Fm-3m Li2S(110) on I4/m CsAgO(110) by r2SCAN+rVV10 with HSE06 band edges → valence band lineup (Li2S measured from CsAgO) 0.90 eV, conduction band lineup (Li2S measured from CsAgO) 2.49 eV
PtCoO2/InP(001) Schottky junction by DFT-r2SCAN → interface energy per unit area -1.77 J m-2
Ta2O5(110) covered by Cu3Au(111) by r2SCAN+rVV10 (remark: this method failed a lab check: a work of adhesion's change between two substrates) → ideal work of separation (W_sep) 0.99 J m-2, work of adhesion (capped at twice the metal surface energy) 0.99 J m-2, contact angle 113 degrees
film of cubic Cu3Au(111) on rhombohedral In6WO12(0001) by r2SCAN+rVV10 → shortest interfacial contact distance 1.93 Å, interface dipole potential 0.20 eV
P63/mmc Mo2GaC(0001) on P21/m Bi2In4S9(001) by r2SCAN+rVV10 (remark: this method failed a lab check: work of separation) → separation work 3.01 J m-2
vertical PtTe2/W0.75Mo0.25Te2 heterostructure of monolayers by HSE06 with r2SCAN's spin-orbit shift → calculated bandgap of W0.75Mo0.25Te2 1.223 eV, calculated bandgap of PtTe2 0.646 eV
film of tetragonal TiAl(101) on orthorhombic Cu2CdGeS4(010) by r2SCAN+rVV10 (remark: this method failed a lab check: work of separation) → separation work 1.87 J m-2
P-6m2 TaN(10-10) on R-3m RbSmS2(10-14) by r2SCAN+rVV10 (remark: this method failed a lab check: work of separation) → separation work 0.84 J m-2
Hg0.5Mg0.5Se0.125Te0.875/In0.75Al0.25As0.125Sb0.875 on InSb(110) by HSE06+SOC → valence band lineup (Hg0.5Mg0.5Se0.125Te0.875 measured from In0.75Al0.25As0.125Sb0.875) -0.629 eV, calculated bandgap of Hg0.5Mg0.5Se0.125Te0.875 1.072 eV, calculated bandgap of In0.75Al0.25As0.125Sb0.875 0.105 eV
I4/mmm Pt2Si(100) on P43212 Cu2S(101) by r2SCAN+rVV10 → shortest interfacial contact distance 2.39 Å, interface dipole potential 0.40 eV
Pd2Ga/InGaAs2(001) Schottky junction by r2SCAN with HSE06 band edges (remark: this method failed its lab check) → Schottky barrier Φn -0.15 eV, Schottky barrier Φp 0.66 eV
Ge/Al0.9375In0.0625As heterostructure grown on GaAs(110) by HSE06+SOC → valence band lineup (Ge measured from Al0.9375In0.0625As) 1.156 eV, calculated bandgap of Ge 0.711 eV, calculated bandgap of Al0.9375In0.0625As 1.897 eV
film of orthorhombic CsCuO(100) on orthorhombic K2PtS2(001) by r2SCAN+rVV10 → separation work 0.43 J m-2, shortest interfacial contact distance 2.58 Å, interface dipole potential 0.55 eV
cubic Li2Se(110) covered by C-type Lu2O3(110) by r2SCAN+rVV10 with HSE06 band edges → valence band lineup (Lu2O3 measured from Li2Se) -1.77 eV, conduction band lineup (Lu2O3 measured from Li2Se) 0.27 eV
Ga0.0625In0.9375As/Ga0.25In0.75As heterostructure grown on InP(001) by HSE06+SOC → conduction band lineup (Ga0.25In0.75As measured from Ga0.0625In0.9375As) 0.045 eV, valence band lineup (Ga0.0625In0.9375As measured from Ga0.25In0.75As) 0.057 eV, calculated bandgap of Ga0.0625In0.9375As 0.346 eV, calculated bandgap of Ga0.25In0.75As 0.448 eV
amorphous PrTaO4 on GaN by r2SCAN with hybrid band edges (remark: a learned potential made the glass; this method failed a lab check: barrier for electrons; 4f levels left out) → electron barrier height 1.692 eV
NiAl(110) on TaN-ended Ta2N(11−21) (ε-Fe2N structure) by r2SCAN+rVV10 → ideal work of separation (W_sep) 3.49 J m-2, work of adhesion (capped at twice the metal surface energy) 3.49 J m-2, interfacial separation 2.14 Å
film of L10 MnPt(101) on orthorhombic SiSe2(100) by r2SCAN+rVV10 (remark: this method failed a lab check: work of separation) → separation work 1.23 J m-2
BaSnO3/Sr0.5Pb0.5Zr0.25Sn0.75O3 heterostructure grown on Sr0.5Pb0.5Zr0.25Sn0.75O3(001) by a dielectric-dependent hybrid+SOC → valence band lineup (BaSnO3 measured from Sr0.5Pb0.5Zr0.25Sn0.75O3) -1.052 eV, calculated bandgap of BaSnO3 3.323 eV, calculated bandgap of Sr0.5Pb0.5Zr0.25Sn0.75O3 4.327 eV
La impurity on the Ni site at the interface between NiSi0.5Ge0.5(10-1) and Si0.5Ge0.5(111), areal density 1.88 × 10¹⁴ cm⁻² by DFT-r2SCAN (remark: another sort of site lies lower; a lone dopant may differ; an idealized interface; this method failed its lab check) → segregation energy from bulk NiSi0.5Ge0.5 -3.36 eV, change in n-type Schottky barrier height (doped − undoped) 0.02 eV
film of δ-Ni2Si(101) on rhombohedral Sb2Te3(0001) by r2SCAN+rVV10 → shortest interfacial contact distance 2.40 Å, interface dipole potential 0.53 eV
Ta3Sn/AlGaN2(0001) Schottky junction by DFT-r2SCAN → interface energy per unit area 0.43 J m-2
Ir(111)/monolayer Bi2Se3 by r2SCAN+rVV10 → unrelaxed W_sep 1.181 J m-2, interfacial spacing 2.363 Å, WF of the contact 5.632 eV, vacuum-level shift ΔE_vac upon sheet adsorption -0.767 eV
PbGe0.5Hf0.5O3/YScO3 heterostructure grown on PbGe0.5Hf0.5O3(001) by a dielectric-dependent hybrid+SOC → valence band lineup (PbGe0.5Hf0.5O3 measured from YScO3) 0.644 eV, calculated bandgap of PbGe0.5Hf0.5O3 3.421 eV, calculated bandgap of YScO3 6.596 eV
cubic ZnS(110) covered by cubic MgSe2(110) by r2SCAN+rVV10 with HSE06 band edges → valence band lineup (MgSe2 measured from ZnS) 0.57 eV, conduction band lineup (MgSe2 measured from ZnS) -0.17 eV
W(110)/monolayer SnO by r2SCAN+rVV10 with HSE06 band edges (remark: the sheet didn't stay whole; this method failed a lab check: a barrier's change between two contacts, against spectra) → Schottky barrier Φn 1.793 eV, Schottky barrier Φp 2.195 eV
film of cubic Fe(110) on cubic antiperovskite K3AuO(110) by r2SCAN+rVV10 (remark: this method failed a lab check: work of separation) → separation work 0.54 J m-2
film of C49 ZrSi2(001) on cubic LaRu2(110) by r2SCAN+rVV10 → separation work 4.05 J m-2, shortest interfacial contact distance 2.33 Å, contact potential across the interface 0.85 eV
film of cubic RuAl(100) on cubic Li2S(111) by r2SCAN+rVV10 (remark: this method failed a lab check: work of separation) → separation work 1.31 J m-2
V3Si on Si(111), with segregated La by DFT-r2SCAN → interface energy per unit area 0.29 J m-2
B in place of Si at the interface of NiSi2(111) on Si(111), type B, 1.95×10¹⁴ per cm² by DFT-r2SCAN (remark: a lone dopant may differ; an idealized interface; this method failed its lab check) → dopant energy on the Si sublattice deep inside NiSi2, relative to the primary interface site 0.59 eV
film of tetragonal FeNi(100) on rhombohedral GeTe(11-20) by r2SCAN+rVV10 → shortest interfacial contact distance 2.28 Å, interface dipole potential 0.18 eV